crystal	method	remark	Schottky barrier Φ$_{n}$ [eV]	Schottky barrier Φ$_{p}$ [eV]
cubic YSe(100) contact to cubic GaP(100)	r²SCAN+rVV10 with HSE06 band edges	this method failed a lab check: a barrier's change between two metals on one substrate	1.01	1.20